We ran non-spin-polarized r²SCAN+rVV10//rev-vdW-DF2 on the elementary step CH3C(O)CHC(CH2)O* + * → CH2C(O)CHC(CH2)O* + H* on Rh(100) (remark: the same calculation in rev-vdW-DF2 missed its lab check; these minima needn't be the lowest) and found that its Ea (forward, from the last local minimum before the TS) is 0.137 eV and its reverse barrier from the local minimum just after the transition state is 0.653 eV. We ran non-spin-polarized r²SCAN+rVV10//rev-vdW-DF2 on the elementary step CH3C(CH2)OH* + * → CH3C(CH)OH* + H* on Pt(111) (remark: the same calculation in rev-vdW-DF2 missed its lab check; these minima needn't be the lowest) and found that its Ea (forward, from the last local minimum before the TS) is 0.594 eV and its reverse barrier from the local minimum just after the transition state is 0.630 eV. We ran non-spin-polarized r²SCAN+rVV10//rev-vdW-DF2 on the reaction Al(MeCp)Cl2* → AlCl2* + (MeCp)* on D023-ZrAl3(110) (remark: the same calculation in rev-vdW-DF2 missed its lab check; these minima needn't be the lowest) and found that its Ea (forward, from the last local minimum before the TS) is 0.117 eV and its reverse barrier from the local minimum just after the transition state is 0.081 eV. We ran non-spin-polarized r²SCAN+rVV10//rev-vdW-DF2 on the reaction H2O* + O* → 2 OH* on NiSi(010) (remark: the same calculation in rev-vdW-DF2 missed its lab check; these minima needn't be the lowest) and found that its Ea (forward, from the last local minimum before the TS) is 0.117 eV and its reverse barrier from the local minimum just after the transition state is 0.980 eV.